Computed values

r²SCAN run on Cu₂Ag₅Au₄ in P2/m finished: unscreened free-carrier plasma energy ħω_p = 6.74 eV, lowest bare plasma energy over all polarisations = 6.01 eV, −ε_1/ε_2 at 633 nm = 1.7, α_s (opaque sample) = 23 %, luminous transmittance T_lum for a 10 nm thin film = 41 %, spectral width of the indefinite-permittivity range = 0.00 eV